Computed values

Th₂NAsO in P2/m, no. 10 | r²SCAN | total energy with respect to the P3m1-ordered phase 0.456 meV atom⁻¹
ordered PbSe₀.₈Te₀.₂ in P6̄m2, no. 187 | HSE (remark: doubtful: it includes the strain energy of another functional's geometry) | total energy with respect to the P3m1-ordered phase -0.523 meV atom⁻¹
ordered Hf₀.₇₅Ti₀.₂₅P in P3̄m1, no. 164 | LAK (remark: doubtful: it includes the strain energy of another functional's geometry) | total energy with respect to the P3m1-ordered phase 2.876 meV atom⁻¹
ordered Zr₀.₇₅Ti₀.₂₅Sb in P3̄m1, no. 164 | HSE (remark: doubtful: it includes the strain energy of another functional's geometry) | total energy with respect to the P3m1-ordered phase 3.269 meV atom⁻¹
Nb₃TiSi₂Sn₂ in P3̄m1, no. 164, P3̄m1 atomic arrangement with 5% mixed pairs | M06-SX (remark: doubtful: it includes the strain energy of another functional's geometry) | total energy with respect to the P3m1-ordered phase 0.862 meV atom⁻¹
hafnium aluminum niobium nitride HfAlNbN₃ in P3̄m1, no. 164, P3̄m1 atomic arrangement with 0% mixed pairs | HSE12s (remark: doubtful: it includes the strain energy of another functional's geometry) | total energy with respect to the P3m1-ordered phase -1.244 meV atom⁻¹
WSSe in P6̄m2, no. 187, P6̄m2 atomic arrangement with 7% mixed pairs | PET-OMAD-S+D3(BJ) (machine-learned potential) | total energy with respect to the P3m1-ordered phase 0.190 meV atom⁻¹
ordered Mg₀.₅Hg₀.₂₅Cd₀.₂₅Se in P3, no. 143 | PBE0 (remark: doubtful: it includes the strain energy of another functional's geometry) | total energy with respect to the P3m1-ordered phase 0.281 meV atom⁻¹
ordered MgSe₀.₅Te₀.₅ in Cm, no. 8, Cm-ordered | HSE | total energy with respect to the P3m1-ordered phase -3.390 meV atom⁻¹
HfZr3Pb2As2 in P-3m1, P-3m1 order with 17% unlike pairs | mBEEF (remark: doubtful: it includes the strain energy of another functional's geometry) | total energy with respect to the P3m1-ordered phase 0.107 meV atom⁻¹